DFT results

PBE+U predicts that Rb2KNiF6 (P-1, no. 2) has a V/N of 17.8 A^3/atom.
r2SCAN predicts that LiPtGa2 (Fm-3m) has a B0 of 117 GPa.
rev-vdW-DF2 gives 2H-niobium disulfide an average DOS within approximately ±0.2 eV of the Fermi level of 0.924 states/eV per atom.
LDA predicts that InAlN2 (P3m1, no. 156) (-2% (0001) biaxial strain) has an elastic strain energy of 10.77 meV atom⁻¹ and an avg. in-plane stress (+ = tension) of -7.025 GPa.
r2SCAN predicts that Si3Sn (P-4m2, no. 115) (-1.6% (001) biaxial strain) has a computed minimum vertical band gap of 0.691 eV.
PBEsol gives In3AsSb2 (P3m1, no. 156) (remark: doubtful) an average DOS within approximately ±0.2 eV of the Fermi level of 0.040 states/eV per atom.
PET-OMAD-S+D3(BJ) (machine-learned potential) gives KY2CuS4 (Cmcm) (-1% biaxial strain in the (001) plane) an elastic strain energy of 1.608 meV atom⁻¹ and an avg. in-plane stress (+ = tension) of -1.242 GPa.
HSE06@PBE gives MgZnO2 (R-3m, no. 166) a computed band gap Eg of 4.17 eV. As measured, Mg0.5Zn0.5O (alloy) has a band gap of 4.5 eV (film).